Calculated properties

Within GGA-PBEsol, a sheet of NaF2 (remark: doubtful) is found to have a vacuum work function of 6.38 eV. Within revPBE, an atomically thin sheet of HfWTe₂Se₂ (remark: doubtful) is found to have a vacuum work function of 4.81 eV.